{"compound": "Ca2Ag", "space_group": "I4/mmm", "system": "magnesium incorporated on the silver sublattice (MgAg), 1 in 9", "method": "hybrid DFT (HSE06)", "substitution energy [eV]": 0.55}
{"compound": "ScHfP2", "space_group": "R-3m", "method": "MS0", "remark": "doubtful: it includes the strain energy of another functional's geometry", "ΔHf [eV/atom]": -1.44}
{"compound": "Cu2CdSnTe4", "space_group": "I-42m", "system": "Mo substituting for Cu, 1 in 8", "method": "hybrid DFT (HSE06)", "computed widest gap in the density of states around EF [eV]": 0.311, "computed electronic gap between occupied and empty levels [eV]": 0.000}
{"compound": "Sn2HfSiO6", "space_group": "R3", "system": "freestanding sheet, 4 layers", "method": "r²SCAN+rVV10", "energy of cleavage [J/m^2]": 0.28}
{"compound": "CaAgAsO4", "space_group": "I-4", "method": "DFT-PBEsol", "average electron effective mass [m_e]": 0.49}
{"compound": "Au2Al", "space_group": "Cmc2_1", "method": "DFT (r2SCAN)", "density of electronic states g(E) within roughly 0.4 eV on either side of the Fermi level [states/eV per atom]": 0.278}
{"compound": "Tl2InBiBr6", "space_group": "R3", "system": "cadmium incorporated on the thallium sublattice (CdTl) (site 2 of 2), 1 in 8", "method": "DFT (r2SCAN)", "cell length a [Å]": 8.098, "c-axis length [Å]": 20.54, "doped-site bond distance d_avg, averaged over the 6 nearest neighbours [Å]": 3.139, "lattice volume change on a per-atom basis [%]": -1.236}
{"compound": "Y8TeSeS6", "space_group": "Immm", "method": "BEEF-vdW", "volume [Å³/atom]": 22.8}
{"compound": "Pb2Sn3HgTe6", "space_group": "P-1", "method": "DFT-PBEsol", "density of electronic states g(E) within roughly 0.4 eV on either side of the Fermi level [states/eV per atom]": 0.321}
{"compound": "TiSnPtS6", "space_group": "R3", "system": "freestanding sheet, 3 layers", "method": "mTASK", "remark": "doubtful", "hole effective mass (harmonic mean over directions) [m_e]": 0.786}
{"compound": "Sc2Cr2CSi2", "space_group": "C2/m", "method": "hybrid DFT (HSE06)", "computed band-gap energy [eV]": 0.00}
{"compound": "BaSnNb2O8", "space_group": "P-1", "system": "neutral Nb vacancy, 36-atom cell", "method": "DFT (r2SCAN)", "total magnetic moment per cell [Bohr magnetons]": 1, "largest single-site spin moment (m_max) [Bohr magnetons]": 0.314}
{"compound": "Hf4SnGe", "space_group": "P4/mcc", "system": "Al substituting for Ge, 25% Al", "method": "hybrid DFT (HSE06)", "density of electronic states g(E) within roughly 0.4 eV on either side of the Fermi level [states/eV per atom]": 0.353}
{"compound": "awaruite (Ni3Fe)", "system": "magnesium incorporated on the nickel sublattice (MgNi), 1 in 24", "method": "DFT (r2SCAN)", "density of electronic states g(E) within roughly 0.4 eV on either side of the Fermi level [states/eV per atom]": 0.621, "spin polarisation of the electronic states near the Fermi level [%]": -61.09, "largest single-site spin moment (m_max) [Bohr magnetons]": 3.133}
{"compound": "Nb8Ir(1 0 0) surface", "space_group": "I4/mmm", "system": "9.7 Å film", "method": "r²SCAN+SOC", "electron work function [eV]": 3.72}
{"compound": "Cu2FeGeSe4", "space_group": "Fmm2", "system": "cobalt incorporated on the copper sublattice (CoCu), 1 in 8", "method": "DFT (r2SCAN)", "density of electronic states g(E) within roughly 0.4 eV on either side of the Fermi level [states/eV per atom]": 0.156, "spin polarisation of the electronic states near the Fermi level [%]": -16.20, "total magnetic moment per cell [Bohr magnetons]": 2.008, "largest single-site spin moment (m_max) [Bohr magnetons]": 3.347}
{"compound": "AgBiSTe", "space_group": "P4/nmm", "system": "(100) surface, 4.7 Å film", "method": "DFT (r2SCAN)", "specific surface energy [J/m^2]": 0.15}
{"compound": "Ba2LaAg6(10-10) surface", "space_group": "P6/mmm", "system": "7.2 Å film", "method": "HSE12s", "computed band-gap energy [eV]": 0.00}
{"compound": "YCoAl2(0 0 1) surface", "space_group": "Cmcm", "system": "3.5 Å film", "method": "DFT-PBEsol", "remark": "doubtful", "density of electronic states g(E) within roughly 0.2 eV on either side of the Fermi level [states/eV per atom]": 1.062}
{"compound": "strontium hexaboride (SrB6)", "space_group": "Pm-3m", "system": "(1 1 0)-oriented surface, 11.8 Å film", "method": "PBEsol+D3(BJ)", "remark": "doubtful: it includes the strain energy of another functional's geometry", "specific surface energy [J/m^2]": 3.41}
{"compound": "CoPtNiAl(11-20) surface", "space_group": "R3m", "system": "5.4 Å film", "method": "MACE-MPA-0 (machine-learned potential)", "specific surface energy [J/m^2]": 1.66}
{"compound": "MgTi4N5(0 0 1) surface", "space_group": "Immm", "system": "22.4 Å film", "method": "hybrid DFT (HSE06)", "remark": "doubtful: it includes the strain energy of another functional's geometry", "specific surface energy [J/m^2]": 3.10}
{"compound": "cadmium stannate (Cd2SnO4)", "space_group": "Pbam", "system": "iridium incorporated on the cadmium sublattice (IrCd), 1 in 8", "method": "DFT (r2SCAN)", "cell length a [Å]": 5.570, "unit-cell parameter b [Å]": 10.04, "c-axis length [Å]": 3.218, "doped-site bond distance d_avg, averaged over the 6 nearest neighbours [Å]": 2.137, "lattice volume change on a per-atom basis [%]": 1.318}
{"compound": "Hf2Sb(0 0 1) surface", "space_group": "I4/mmm", "system": "18.9 Å film", "method": "hybrid DFT (HSE06)", "computed band-gap energy [eV]": 0.00}